- SrAgP3O9 in P-1, No. 2: HSE06 hybrid DFT calculated bandgap energy 5.07 eV
- ZrCrSi in I4/mmm: r2SCAN meta-GGA lightness (L*) 75, a* (CIELAB colour) 3, CIELAB b* (+ yellow, − blue) 3, chroma C* 4
- PbMgNiF6 in P-31c: r2SCAN+U magnetization M 0.00 μB/atom
- La2Ni3PdGa4 in P-4m2: r2SCAN meta-GGA average volume per atom 17.9 Å³/atom